DFT results

rev-vdW-DF2 run on CSiSnTa [No. 156] finished: V/N = 16.6 Å3/atom